Relaxed structures from a DFT study of these cases:
- HfCl4 adsorbed on a full inhibitor layer of pinacolborane (bound by HBpin + H* → BC6H12O2* + H2; 1.7 per nm²) on amorphous Si3N4 with 4.3 NH2 and 4.3 NH per nm²
- the reaction N-H* + HfCl4 → N-HfCl3* + HCl at a full inhibitor layer of pinacolborane (bound by HBpin + H* → BC6H12O2* + H2; 1.7 per nm²) on amorphous Si3N4 with 4.3 NH2 and 4.3 NH per nm²
- the reaction N-[C6H12BO2]* + HfCl4 → N-HfCl3* + [C6H12BO2]Cl at a full inhibitor layer of pinacolborane (bound by HBpin + H* → BC6H12O2* + H2; 1.7 per nm²) on amorphous Si3N4 with 4.3 NH2 and 4.3 NH per nm²
- HfCl4 adsorbed on a full inhibitor layer of pinacolborane (bound by HBpin + H* → BC6H12O2* + H2; 1.7 per nm²), less one molecule per cell, on amorphous Si3N4 with 4.3 NH2 and 4.3 NH per nm²
- the reaction N-H* + HfCl4 → N-HfCl3* + HCl at a full inhibitor layer of pinacolborane (bound by HBpin + H* → BC6H12O2* + H2; 1.7 per nm²), less one molecule per cell, on amorphous Si3N4 with 4.3 NH2 and 4.3 NH per nm²
- the reaction N-[C6H12BO2]* + HfCl4 → N-HfCl3* + [C6H12BO2]Cl at a full inhibitor layer of pinacolborane (bound by HBpin + H* → BC6H12O2* + H2; 1.7 per nm²), less one molecule per cell, on amorphous Si3N4 with 4.3 NH2 and 4.3 NH per nm²

They can include metastable forms and reference structures, such as a clean host or a free molecule. Learned potentials proposed many of the starting structures, and made any amorphous part.

A slab (B2C12Cl4H50HfN46O4Si31), relaxed in r2SCAN+rVV10 with the first 39 atoms held:
150
Lattice="10.7284 0 0 0.5929 10.8538 0 0 0 27.5" pbc="T T F"
H 2.188 4.547 6
H 5.754 2.33 6.18
H 10.494 4.261 6.169
H 3.997 7.335 6.398
H 6.981 8.052 6.417
H 3.483 2.948 6.589
H 6.258 10.457 6.727
H 5.228 4.859 6.786
Si 1.007 4.577 6.898
H 1.956 8.568 7.009
H 10.335 1.802 7.178
N 3.734 6.919 7.282
Si 5.192 1.868 7.478
N 3.711 2.662 7.536
N 8.811 6.255 7.483
H 2.967 10.382 7.474
N 5.474 0.144 7.553
H 8.732 0.884 7.605
H 11.187 8.916 7.608
N 0.959 6.191 7.706
Si 7.428 7.49 7.714
N 8.138 0.096 7.828
Si 4.791 5.75 7.882
Si 2.231 7.385 7.867
N 10.335 8.554 8.019
N 1.193 3.546 8.275
Si 10.277 6.88 8.401
N 3.258 10.443 8.433
Si 10.619 2.415 8.501
N 6.178 6.616 8.522
Si 6.697 0.455 8.707
N 6.376 2.136 8.839
Si 2.889 3.427 8.774
Si 9.291 9.658 8.783
Si 8.696 4.95 8.914
N 7.897 8.588 8.904
N 9.094 3.269 8.985
N 3.942 4.813 9.137
N 2.371 7.853 9.543
Si 2.268 0.798 9.617
N 0.549 1.151 9.562
Si 3.484 9.263 9.631
Si 7.5 3.027 9.845
N 9.811 5.948 9.787
N 7.273 4.74 9.892
N 3.079 2.268 10.006
N 4.969 8.621 10.01
Si 6.63 8.91 10.038
Si 6.418 6.2 10.217
N 7.095 10.528 10.332
N 9.646 10.558 10.301
Si 3.935 5.089 10.822
N 3.434 10.563 10.804
Si 10.536 0.275 10.89
Si 1.97 7.08 11.099
N 7.024 7.583 11.091
N 5.001 6.289 11.245
N 2.323 5.352 11.313
N 7.808 2.455 11.466
Si 10.035 5.744 11.453
N 0.977 9.663 11.537
Si 8.422 10.338 11.482
Si 3.682 2.451 11.62
N 4.681 3.784 11.582
Si 4.685 7.944 11.637
N 0.387 7.052 11.742
N 10.546 4.122 11.882
N 4.743 1.257 12.242
N 3.006 8.001 12.169
N 10.518 1.358 12.284
Si 9.44 2.76 12.31
Si 10.611 8.584 12.339
N 8.95 8.852 12.283
Si 4.372 10.698 12.264
Si 1.478 4.269 12.395
Si 6.466 1.748 12.547
H 5.052 4.075 12.48
N 8.719 6.021 12.503
Si 7.907 7.51 12.536
N 2.265 2.738 12.61
N 5.243 9.273 12.606
Si 2.097 9.386 12.844
N 7.397 0.361 12.885
Si 1.302 1.435 13.24
H 8.6 5.347 13.252
N 2.913 10.841 13.295
H 5.806 9.118 13.44
H 7.865 10.631 13.702
H 1.664 6.095 13.812
N 0.758 8.849 13.839
N 6.254 2.743 13.912
N 9.019 3.19 13.934
N 1.481 5.106 14.011
N 7.062 7.704 14.02
H 6.839 3.548 14.077
H 5.317 2.911 14.239
H 6.386 7.002 14.302
H 8.435 2.533 14.438
H 0.528 5.116 14.377
H 9.84 3.346 14.512
Cl 4.641 5.238 14.679
H 7.731 7.859 14.768
N 0.875 1.841 14.87
H 4.879 0.984 15.047
B 10.852 9.07 15.087
H 0.08 1.272 15.155
H 3.424 0.047 15.429
O 9.593 8.543 15.379
H 8.593 0.557 15.772
C 4.284 0.561 15.855
B 1.781 1.89 15.969
O 3.011 2.63 16.006
Hf 2.695 4.992 16.074
Cl 2.385 7.327 16.089
O 0.583 9.876 16.104
H 7.503 9.868 16.254
H 5.489 10.682 16.379
H 5.734 2.723 16.583
C 8.984 0.521 16.794
C 3.885 1.658 16.826
H 7.239 8.215 16.83
C 9.318 8.811 16.783
H 9.716 1.32 16.93
Cl 0.526 4.391 16.946
C 7.842 9.115 16.963
O 1.626 1.132 17.086
H 9.132 6.714 17.147
C 10.249 10.034 17.078
C 5.113 2.322 17.386
H 8.161 0.714 17.483
H 10.751 7.333 17.472
H 3.603 9.861 17.505
C 9.689 7.557 17.559
C 2.846 1.145 17.865
H 5.694 1.546 17.89
H 7.658 9.48 17.977
H 4.893 3.107 18.099
Cl 3.764 5.242 18.176
C 3.721 10.573 18.319
C 10.825 10.028 18.48
H 0.089 0.078 18.634
H 9.433 7.652 18.615
H 0.739 9.163 18.635
H 4.732 10.495 18.725
H 2.432 3.074 18.786
C 2.643 2.047 19.069
H 3.023 10.3 19.11
H 10.019 10.004 19.216
H 1.794 1.667 19.638
H 3.52 2.036 19.718

A slab (B2C12H50N46O4Si31), relaxed in r2SCAN+rVV10 with the first 39 atoms held:
145
Lattice="10.7284 0 0 0.5929 10.8538 0 0 0 27.5" pbc="T T F"
H 2.188 4.547 6
H 5.754 2.33 6.18
H 10.494 4.261 6.169
H 3.997 7.335 6.398
H 6.981 8.052 6.417
H 3.483 2.948 6.589
H 6.258 10.457 6.727
H 5.228 4.859 6.786
Si 1.007 4.577 6.898
H 1.956 8.568 7.009
H 10.335 1.802 7.178
N 3.734 6.919 7.282
Si 5.192 1.868 7.478
N 3.711 2.662 7.536
N 8.811 6.255 7.483
H 2.967 10.382 7.474
N 5.474 0.144 7.553
H 8.732 0.884 7.605
H 11.187 8.916 7.608
N 0.959 6.191 7.706
Si 7.428 7.49 7.714
N 8.138 0.096 7.828
Si 4.791 5.75 7.882
Si 2.231 7.385 7.867
N 10.335 8.554 8.019
N 1.193 3.546 8.275
Si 10.277 6.88 8.401
N 3.258 10.443 8.433
Si 10.619 2.415 8.501
N 6.178 6.616 8.522
Si 6.697 0.455 8.707
N 6.376 2.136 8.839
Si 2.889 3.427 8.774
Si 9.291 9.658 8.783
Si 8.696 4.95 8.914
N 7.897 8.588 8.904
N 9.094 3.269 8.985
N 3.942 4.813 9.137
N 2.371 7.853 9.543
Si 2.269 0.796 9.617
N 0.547 1.144 9.561
Si 3.486 9.26 9.63
Si 7.495 3.029 9.842
N 9.797 5.966 9.785
N 7.274 4.741 9.893
N 3.08 2.264 10.002
N 4.979 8.622 9.999
Si 6.636 8.919 10.039
Si 6.422 6.199 10.219
N 7.1 10.533 10.34
N 9.647 10.541 10.306
Si 3.916 5.09 10.823
N 3.437 10.559 10.807
Si 10.531 0.273 10.889
Si 1.969 7.059 11.096
N 7.018 7.596 11.11
N 5.009 6.277 11.249
N 2.292 5.335 11.272
Si 10.031 5.747 11.444
N 7.783 2.46 11.467
Si 8.426 10.354 11.497
Si 3.649 2.445 11.631
N 4.633 3.788 11.605
Si 4.71 7.94 11.618
N 0.981 9.675 11.572
N 0.385 7.054 11.746
N 10.519 4.117 11.816
N 3.034 7.986 12.139
N 4.737 1.264 12.247
N 10.477 1.351 12.274
Si 9.431 2.777 12.282
N 8.966 8.873 12.326
Si 4.378 10.7 12.27
Si 1.442 4.255 12.4
Si 10.631 8.583 12.367
H 5.086 4.037 12.476
N 8.715 6.031 12.5
Si 7.925 7.526 12.544
Si 6.446 1.767 12.556
N 2.217 2.699 12.591
N 5.254 9.271 12.601
Si 2.147 9.359 12.823
N 7.388 0.384 12.899
Si 1.269 1.389 13.231
H 8.615 5.359 13.253
N 2.931 10.821 13.309
H 5.81 9.13 13.439
H 7.87 10.659 13.72
N 0.851 8.765 13.842
N 6.188 2.803 13.891
N 9.026 3.248 13.906
N 1.4 4.911 14.001
H 1.301 5.916 14.083
N 7.122 7.727 14.068
H 6.842 3.509 14.187
H 5.288 2.82 14.346
H 9.841 3.628 14.382
H 6.497 6.992 14.376
H 8.585 2.551 14.493
H 2.142 4.583 14.607
H 7.81 7.909 14.795
N 0.786 1.701 14.856
H 10.553 1.51 15.091
B 11.192 8.735 15.185
O 9.865 8.524 15.574
O 2.998 2.286 15.766
B 1.67 1.918 15.931
H 4.797 0.502 16.218
O 1.295 8.911 16.277
H 8.511 10.501 16.52
H 5.599 2.777 16.57
H 9.629 0.096 16.689
H 0.423 6.465 16.893
H 4.466 4.073 16.992
C 9.792 8.846 16.983
H 3.901 10.784 16.98
C 4.133 0.64 17.075
C 3.626 2.078 17.059
C 9.424 10.322 17.091
C 4.774 3.054 17.227
O 1.311 1.805 17.263
H 2.11 4.342 17.342
H 7.74 8.28 17.266
H 8.878 6.929 17.394
C 0.525 8.561 17.452
C 8.727 7.982 17.628
C 0.772 7.082 17.724
H 1.845 6.924 17.838
H 4.692 0.422 17.987
C 2.43 2.314 18.033
H 9.248 10.619 18.127
H 5.144 3.03 18.255
C 2.162 3.792 18.283
H 0.993 10.468 18.356
H 11.005 6.751 18.639
C 0.994 9.41 18.615
H 8.734 8.106 18.714
H 1.201 3.895 18.788
H 2.933 4.243 18.911
H 2.013 9.125 18.884
H 2.595 0.484 19.176
C 2.523 1.556 19.341
H 11.086 9.252 19.489
H 1.634 1.752 19.944
H 3.397 1.884 19.909

A slab (B2C12H50N46O4Si31), relaxed in r2SCAN+rVV10 with the first 39 atoms held:
145
Lattice="10.7284 0 0 0.5929 10.8538 0 0 0 27.5" pbc="T T F"
H 2.188 4.547 6
H 5.754 2.33 6.18
H 10.494 4.261 6.169
H 3.997 7.335 6.398
H 6.981 8.052 6.417
H 3.483 2.948 6.589
H 6.258 10.457 6.727
H 5.228 4.859 6.786
Si 1.007 4.577 6.898
H 1.956 8.568 7.009
H 10.335 1.802 7.178
N 3.734 6.919 7.282
Si 5.192 1.868 7.478
N 3.711 2.662 7.536
N 8.811 6.255 7.483
H 2.967 10.382 7.474
N 5.474 0.144 7.553
H 8.732 0.884 7.605
H 11.187 8.916 7.608
N 0.959 6.191 7.706
Si 7.428 7.49 7.714
N 8.138 0.096 7.828
Si 4.791 5.75 7.882
Si 2.231 7.385 7.867
N 10.335 8.554 8.019
N 1.193 3.546 8.275
Si 10.277 6.88 8.401
N 3.258 10.443 8.433
Si 10.619 2.415 8.501
N 6.178 6.616 8.522
Si 6.697 0.455 8.707
N 6.376 2.136 8.839
Si 2.889 3.427 8.774
Si 9.291 9.658 8.783
Si 8.696 4.95 8.914
N 7.897 8.588 8.904
N 9.094 3.269 8.985
N 3.942 4.813 9.137
N 2.371 7.853 9.543
Si 2.268 0.796 9.617
N 0.545 1.143 9.562
Si 3.486 9.26 9.628
Si 7.499 3.027 9.843
N 9.796 5.965 9.784
N 7.274 4.739 9.893
N 3.077 2.265 10.004
N 4.978 8.623 10.001
Si 6.637 8.916 10.04
Si 6.423 6.198 10.218
N 7.1 10.531 10.341
N 9.646 10.539 10.31
Si 3.919 5.091 10.824
N 3.435 10.559 10.806
Si 10.533 0.27 10.892
Si 1.97 7.057 11.097
N 7.03 7.59 11.101
N 5.008 6.282 11.249
N 2.295 5.336 11.274
Si 10.029 5.738 11.44
N 7.794 2.452 11.465
Si 8.425 10.351 11.5
Si 3.653 2.451 11.632
N 4.639 3.79 11.6
Si 4.699 7.942 11.619
N 0.977 9.667 11.568
N 0.384 7.044 11.743
N 10.52 4.109 11.805
N 3.027 7.99 12.147
N 4.739 1.268 12.248
N 10.493 1.345 12.282
Si 9.44 2.77 12.286
N 8.965 8.868 12.337
Si 4.381 10.702 12.265
Si 1.439 4.261 12.4
Si 10.631 8.57 12.362
H 5.105 4.02 12.473
N 8.715 6.021 12.499
Si 7.924 7.516 12.539
Si 6.451 1.772 12.553
N 2.224 2.71 12.598
N 5.258 9.271 12.595
Si 2.14 9.371 12.822
N 7.386 0.383 12.903
Si 1.285 1.404 13.237
H 8.627 5.363 13.265
N 2.937 10.824 13.306
H 5.797 9.123 13.443
H 7.822 10.64 13.705
N 6.196 2.856 13.846
N 0.847 8.778 13.844
N 9.053 3.214 13.923
N 1.367 4.907 13.998
H 1.21 5.901 14.105
N 7.095 7.698 14.053
H 6.939 3.422 14.226
H 6.454 6.959 14.315
H 5.366 2.778 14.412
H 9.89 3.583 14.372
H 8.715 2.447 14.494
H 2.091 4.579 14.624
H 7.779 7.819 14.795
N 0.842 1.711 14.882
H 0.1 1.102 15.205
B 11.107 8.763 15.161
O 9.9 8.147 15.514
O 2.925 2.748 15.765
B 1.734 2.049 15.924
O 0.984 9.358 16.257
H 9.417 10.719 16.297
H 5.257 3.954 16.522
H 5.319 2.199 16.732
H 3.139 5.18 16.677
H 3.774 0.4 16.864
H 10.014 5.963 16.878
C 9.873 8.1 16.961
H 7.899 8.998 16.994
C 3.379 3.091 17.103
C 4.893 3.12 17.126
H 0.846 6.767 17.074
H 7.917 7.235 17.159
H 10.052 0.626 17.34
O 1.492 1.729 17.251
C 10.739 9.343 17.33
C 9.948 10.646 17.25
H 1.72 4.445 17.433
C 2.811 4.465 17.434
C 10.526 6.787 17.377
C 8.434 8.157 17.435
C 3.534 0.661 17.897
C 2.734 1.958 17.957
H 5.255 3.264 18.146
H 9.217 10.72 18.057
H 3.523 10.707 18.312
H 3.156 4.818 18.407
H 4.461 0.734 18.469
H 10.471 6.633 18.457
H 8.392 8.249 18.523
H 1.445 8.422 18.662
C 0.737 9.25 18.655
H 1.285 10.178 18.826
C 2.423 2.335 19.391
H 1.72 3.165 19.439
H 10.756 9.116 19.475
H 1.979 1.481 19.906
H 3.336 2.612 19.922

A slab (B2C12Cl4H50HfN46O4Si31), relaxed in r2SCAN+rVV10 with the first 39 atoms held:
150
Lattice="10.7284 0 0 0.5929 10.8538 0 0 0 27.5" pbc="T T F"
H 2.188 4.547 6
H 5.754 2.33 6.18
H 10.494 4.261 6.169
H 3.997 7.335 6.398
H 6.981 8.052 6.417
H 3.483 2.948 6.589
H 6.258 10.457 6.727
H 5.228 4.859 6.786
Si 1.007 4.577 6.898
H 1.956 8.568 7.009
H 10.335 1.802 7.178
N 3.734 6.919 7.282
Si 5.192 1.868 7.478
N 3.711 2.662 7.536
N 8.811 6.255 7.483
H 2.967 10.382 7.474
N 5.474 0.144 7.553
H 8.732 0.884 7.605
H 11.187 8.916 7.608
N 0.959 6.191 7.706
Si 7.428 7.49 7.714
N 8.138 0.096 7.828
Si 4.791 5.75 7.882
Si 2.231 7.385 7.867
N 10.335 8.554 8.019
N 1.193 3.546 8.275
Si 10.277 6.88 8.401
N 3.258 10.443 8.433
Si 10.619 2.415 8.501
N 6.178 6.616 8.522
Si 6.697 0.455 8.707
N 6.376 2.136 8.839
Si 2.889 3.427 8.774
Si 9.291 9.658 8.783
Si 8.696 4.95 8.914
N 7.897 8.588 8.904
N 9.094 3.269 8.985
N 3.942 4.813 9.137
N 2.371 7.853 9.543
Si 2.267 0.802 9.618
N 0.546 1.151 9.567
Si 3.467 9.268 9.648
N 9.792 5.973 9.779
Si 7.495 3.029 9.852
N 7.272 4.746 9.893
N 3.085 2.265 10
Si 6.632 8.921 10.024
N 4.976 8.669 10.057
Si 6.399 6.192 10.213
N 7.1 10.529 10.339
N 9.653 10.551 10.295
Si 3.907 5.069 10.821
N 3.413 10.567 10.816
Si 10.536 0.28 10.9
Si 1.99 7.071 11.111
N 4.971 6.285 11.172
N 6.948 7.621 11.166
N 2.298 5.347 11.282
Si 10.058 5.727 11.424
N 7.779 2.457 11.473
Si 8.435 10.348 11.475
Si 3.648 2.441 11.635
N 4.647 3.777 11.608
Si 4.721 7.92 11.647
N 0.97 9.663 11.553
N 0.396 7.046 11.739
N 10.531 4.101 11.781
N 4.716 1.225 12.242
N 3.033 8.04 12.154
N 10.475 1.349 12.296
Si 9.433 2.781 12.291
Si 10.626 8.569 12.341
N 8.962 8.851 12.278
Si 4.299 10.704 12.312
Si 1.44 4.271 12.413
H 5.034 4.046 12.508
N 8.72 5.993 12.46
Si 7.97 7.491 12.517
Si 6.429 1.755 12.562
N 2.22 2.718 12.587
N 5.194 9.216 12.836
H 6.166 9.539 12.802
N 7.306 0.312 12.859
Si 2.082 9.382 12.866
H 8.631 5.3 13.201
Si 1.265 1.443 13.27
N 2.876 10.841 13.315
N 0.747 8.82 13.849
H 8.02 10.771 13.781
N 6.199 2.785 13.882
N 9.042 3.289 13.901
N 1.331 4.926 13.992
H 1.18 5.923 14.09
H 6.847 3.502 14.162
Cl 4.709 6.084 14.212
N 7.357 7.587 14.194
H 5.356 2.739 14.436
H 9.89 3.612 14.367
H 8.607 2.599 14.503
H 7.322 6.63 14.547
H 2.071 4.626 14.616
H 8.117 8.029 14.735
N 0.867 1.812 14.893
Hf 5.343 8.247 15.115
B 10.946 9.05 15.143
H 0.222 1.13 15.288
Cl 6.407 10.347 15.628
O 2.937 2.963 15.702
O 9.89 8.32 15.693
Cl 3.225 8.851 15.832
B 1.755 2.271 15.906
O 0.673 10.017 16.012
H 8.347 0.061 16.405
H 5.253 4.231 16.386
H 3.166 5.488 16.399
H 5.303 2.498 16.792
C 3.366 3.442 17.021
H 3.776 0.722 17.129
C 4.879 3.464 17.066
Cl 5.864 7.157 17.147
H 1.273 7.488 17.1
C 10.058 8.478 17.148
C 9.03 0.165 17.248
H 9.554 1.121 17.176
O 1.482 2.072 17.244
H 1.708 4.825 17.164
C 2.799 4.842 17.198
H 10.6 6.42 17.26
C 10.661 9.906 17.256
H 7.977 8.969 17.467
C 11.023 7.377 17.57
H 8.407 7.29 17.807
C 8.75 8.32 17.869
C 2.696 2.404 17.972
C 3.512 1.126 18.107
H 5.221 3.724 18.07
H 3.115 5.282 18.145
H 8.44 0.174 18.165
H 1.735 9.412 18.351
C 0.875 10.075 18.431
H 0.635 0.25 18.459
H 2.925 0.375 18.634
H 4.43 1.301 18.67
H 0.429 7.361 18.652
H 8.889 8.561 18.926
C 2.311 2.945 19.334
H 1.597 3.762 19.252
H 11.075 9.858 19.363
H 1.857 2.149 19.927
H 3.195 3.301 19.867

A slab (B2C12H50N46O4Si31), relaxed in r2SCAN+rVV10 with the first 39 atoms held:
145
Lattice="10.7284 0 0 0.5929 10.8538 0 0 0 27.5" pbc="T T F"
H 2.188 4.547 6
H 5.754 2.33 6.18
H 10.494 4.261 6.169
H 3.997 7.335 6.398
H 6.981 8.052 6.417
H 3.483 2.948 6.589
H 6.258 10.457 6.727
H 5.228 4.859 6.786
Si 1.007 4.577 6.898
H 1.956 8.568 7.009
H 10.335 1.802 7.178
N 3.734 6.919 7.282
Si 5.192 1.868 7.478
N 3.711 2.662 7.536
N 8.811 6.255 7.483
H 2.967 10.382 7.474
N 5.474 0.144 7.553
H 8.732 0.884 7.605
H 11.187 8.916 7.608
N 0.959 6.191 7.706
Si 7.428 7.49 7.714
N 8.138 0.096 7.828
Si 4.791 5.75 7.882
Si 2.231 7.385 7.867
N 10.335 8.554 8.019
N 1.193 3.546 8.275
Si 10.277 6.88 8.401
N 3.258 10.443 8.433
Si 10.619 2.415 8.501
N 6.178 6.616 8.522
Si 6.697 0.455 8.707
N 6.376 2.136 8.839
Si 2.889 3.427 8.774
Si 9.291 9.658 8.783
Si 8.696 4.95 8.914
N 7.897 8.588 8.904
N 9.094 3.269 8.985
N 3.942 4.813 9.137
N 2.371 7.853 9.543
Si 2.266 0.796 9.618
N 0.544 1.144 9.566
Si 3.485 9.261 9.63
Si 7.497 3.028 9.842
N 9.797 5.964 9.783
N 7.274 4.74 9.893
N 3.079 2.263 10
N 4.978 8.623 10.001
Si 6.637 8.917 10.04
Si 6.422 6.199 10.218
N 7.101 10.532 10.342
N 9.647 10.537 10.311
Si 3.919 5.091 10.823
N 3.432 10.559 10.808
Si 10.531 0.272 10.898
Si 1.968 7.057 11.095
N 7.027 7.592 11.104
N 5.009 6.28 11.25
N 2.293 5.334 11.266
Si 10.028 5.742 11.441
N 7.789 2.457 11.467
Si 8.425 10.35 11.502
Si 3.654 2.446 11.627
N 4.637 3.789 11.599
Si 4.702 7.941 11.618
N 0.975 9.674 11.583
N 11.111 7.048 11.741
N 10.517 4.112 11.811
N 3.029 7.986 12.144
N 4.739 1.264 12.243
N 10.486 1.349 12.288
Si 9.435 2.772 12.287
N 8.962 8.869 12.339
Si 4.378 10.701 12.269
Si 1.44 4.252 12.387
Si 10.628 8.574 12.369
H 5.102 4.018 12.471
N 8.715 6.024 12.499
Si 7.921 7.518 12.544
Si 6.448 1.77 12.551
N 2.224 2.702 12.589
N 5.255 9.27 12.597
Si 2.143 9.362 12.831
N 7.388 0.386 12.903
Si 1.282 1.397 13.243
H 8.615 5.356 13.255
N 2.933 10.821 13.313
H 5.789 9.122 13.449
H 7.835 10.65 13.712
N 6.18 2.848 13.849
N 0.85 8.756 13.846
N 9.038 3.237 13.917
N 1.385 4.915 13.985
H 1.217 5.913 14.043
N 7.095 7.698 14.059
H 6.897 3.451 14.22
H 6.451 6.964 14.329
H 5.345 2.75 14.407
H 9.864 3.612 14.379
H 8.645 2.505 14.497
H 2.191 4.675 14.549
H 7.777 7.83 14.801
N 0.833 1.744 14.873
H 10.635 1.462 15.157
B 0.482 8.519 15.173
O 9.936 8.054 15.518
O 3.03 2.438 15.784
B 1.681 2.15 15.925
H 4.085 4.783 16.076
O 1.275 8.711 16.29
H 9.625 5.645 16.411
H 5.6 2.947 16.62
H 0.606 6.033 16.564
H 2.465 4.864 16.786
C 3.478 4.49 16.936
C 9.989 7.695 16.92
H 10.012 10.404 16.896
C 10.35 6.217 16.994
C 3.491 2.971 17.052
H 4.973 1.398 17.188
O 1.242 2.305 17.23
H 7.906 7.219 17.157
C 4.902 2.477 17.313
H 8.264 8.943 17.334
C 11.128 8.629 17.439
C 8.629 7.939 17.546
H 2.934 0.34 17.735
C 10.627 10.041 17.723
H 3.896 4.966 17.825
H 0.751 10.712 17.824
H 10.337 5.848 18.022
C 2.422 2.424 18.058
H 5.214 2.738 18.327
H 1.679 7.149 18.356
C 2.754 1.025 18.566
H 8.678 7.806 18.63
C 1.188 8.087 18.613
H 10.034 10.082 18.639
H 1.736 4.311 18.868
H 1.956 8.807 18.899
H 1.904 0.651 19.139
H 3.629 1.029 19.217
C 2.114 3.351 19.218
H 0.537 7.921 19.474
H 3.007 3.523 19.823
H 1.354 2.897 19.855

A slab (B2C12Cl4H50HfN46O4Si31), relaxed in r2SCAN+rVV10 with the first 39 atoms held:
150
Lattice="10.7284 0 0 0.5929 10.8538 0 0 0 27.5" pbc="T T F"
H 2.188 4.547 6
H 5.754 2.33 6.18
H 10.494 4.261 6.169
H 3.997 7.335 6.398
H 6.981 8.052 6.417
H 3.483 2.948 6.589
H 6.258 10.457 6.727
H 5.228 4.859 6.786
Si 1.007 4.577 6.898
H 1.956 8.568 7.009
H 10.335 1.802 7.178
N 3.734 6.919 7.282
Si 5.192 1.868 7.478
N 3.711 2.662 7.536
N 8.811 6.255 7.483
H 2.967 10.382 7.474
N 5.474 0.144 7.553
H 8.732 0.884 7.605
H 11.187 8.916 7.608
N 0.959 6.191 7.706
Si 7.428 7.49 7.714
N 8.138 0.096 7.828
Si 4.791 5.75 7.882
Si 2.231 7.385 7.867
N 10.335 8.554 8.019
N 1.193 3.546 8.275
Si 10.277 6.88 8.401
N 3.258 10.443 8.433
Si 10.619 2.415 8.501
N 6.178 6.616 8.522
Si 6.697 0.455 8.707
N 6.376 2.136 8.839
Si 2.889 3.427 8.774
Si 9.291 9.658 8.783
Si 8.696 4.95 8.914
N 7.897 8.588 8.904
N 9.094 3.269 8.985
N 3.942 4.813 9.137
N 2.371 7.853 9.543
Si 2.265 0.804 9.612
N 0.546 1.156 9.57
Si 3.46 9.266 9.651
N 9.785 5.978 9.784
Si 7.495 3.027 9.854
N 7.277 4.747 9.902
N 3.082 2.266 9.997
N 4.979 8.665 10.008
Si 6.632 8.932 10.011
Si 6.408 6.196 10.223
N 7.103 10.533 10.339
N 9.651 10.561 10.29
Si 3.915 5.06 10.828
N 3.414 10.576 10.814
Si 10.533 0.281 10.899
Si 1.999 7.056 11.099
N 4.99 6.262 11.219
N 6.909 7.65 11.178
N 2.305 5.328 11.294
Si 10.038 5.747 11.44
N 7.778 2.451 11.478
N 0.97 9.669 11.549
Si 8.443 10.332 11.477
Si 3.649 2.432 11.628
N 4.645 3.766 11.61
Si 4.769 7.925 11.598
N 0.41 7.038 11.735
N 10.509 4.107 11.781
N 3.071 8.052 12.072
N 4.729 1.228 12.226
N 10.473 1.343 12.305
Si 9.429 2.778 12.297
Si 10.638 8.56 12.348
N 8.977 8.836 12.251
Si 4.313 10.711 12.296
Si 1.424 4.236 12.395
H 5.071 3.999 12.504
N 8.727 6.048 12.501
Si 6.434 1.746 12.561
N 2.217 2.684 12.586
Si 7.915 7.526 12.574
H 6.184 9.572 12.731
N 5.214 9.239 12.778
Si 2.121 9.36 12.809
N 7.293 0.29 12.865
H 8.529 5.319 13.18
Si 1.268 1.397 13.276
N 2.904 10.808 13.327
N 0.836 8.774 13.816
H 8.058 10.761 13.782
N 6.183 2.822 13.853
N 9.051 3.28 13.907
N 1.284 4.835 13.999
H 0.982 5.797 14.103
N 7.138 7.651 14.108
H 6.899 3.442 14.199
H 9.865 3.702 14.354
H 5.441 2.623 14.509
H 8.64 2.622 14.557
H 2.101 4.688 14.579
Cl 3.67 6.984 14.8
H 7.839 7.379 14.806
N 0.861 1.727 14.915
Hf 5.518 8.427 15.009
H 10.639 1.523 15.197
B 0.577 8.551 15.182
Cl 5.818 10.724 15.498
O 10.148 7.926 15.632
O 3.069 2.329 15.923
B 1.718 2.089 15.983
H 4.128 4.676 16.232
O 1.42 8.923 16.203
H 10.338 5.509 16.508
H 1.236 6.213 16.495
H 2.461 4.758 16.816
H 5.596 2.832 16.857
C 3.463 4.401 17.05
C 11.01 6.198 17.022
C 10.405 7.588 17.03
H 10 10.272 17.08
C 3.477 2.896 17.213
Cl 5.85 7.734 17.248
O 1.219 2.264 17.278
Cl 9.009 2.651 17.396
C 0.704 8.687 17.443
H 10.333 2.506 17.46
H 8.47 6.79 17.474
H 4.978 1.365 17.62
C 4.876 2.444 17.581
H 8.574 8.537 17.693
C 9.116 7.601 17.81
C 10.751 9.993 17.822
H 2.905 0.285 17.878
H 3.813 4.912 17.948
H 0.768 10.786 17.859
H 0.441 5.828 18.036
H 2.301 7.411 18.147
C 2.37 2.367 18.178
C 1.702 8.252 18.497
H 5.143 2.861 18.555
C 2.663 0.968 18.696
H 2.382 9.074 18.722
H 10.26 9.926 18.794
H 9.318 7.444 18.872
H 1.681 4.268 18.951
H 1.786 0.591 19.222
C 2.014 3.298 19.316
H 3.499 0.983 19.396
H 1.191 7.968 19.419
H 1.215 2.858 19.915
H 2.88 3.448 19.963
